We ran DFT (PBEsol) on tetragonal SrZn3In [#107] and found that its frequency of the lowest Γ-point optical mode (negative values denote imaginary frequencies) is 39.16 cm⁻¹.
We ran MS1 on Si4C3Ge [P-43m] and found that its near-Fermi-level density of states (DOS, window half-width ≈ 0.2 eV) is 0.112 states/eV per atom.
When hexagonal NiInBi [#186] is calculated with PET-OMat-S (machine-learned potential), the C44 is 29.51 GPa, the Poisson's ratio (Voigt–Reuss–Hill average) is 0.324, the longitudinal wave speed cL in a polycrystal is 3.190 km/s, the polycrystalline shear wave velocity is 1.627 km/s and the ΘD (elastic) is 191.3 K.
We ran HSE06+D3(BJ) on trigonal HfPt3S8 [#164] (+1.5% (0001) biaxial strain) and found that its calculated electronic band gap is 0.44 eV.
We ran HSE06 hybrid DFT on rhombohedral Al5N3P2 [#166] and found that its calculated electronic band gap is 0.00 eV.
When tetragonal RbZnAs [#129] (same cell size and shape as KZnAs) is calculated with DFT-LDA, the near-Fermi-level density of states (DOS, window half-width ≈ 0.2 eV) is 0.059 states/eV per atom.
We ran MACE-MPA-0 (machine-learned potential) on tetragonal Ga2STe2 [#109] (remark: without LO-TO splitting) and found that its highest-frequency Γ mode without LO–TO splitting is 338 cm⁻¹.
When Ti2InP [P63/mmc] is calculated with RPA@r2SCAN, the formation energy per atom is -0.73 eV/atom.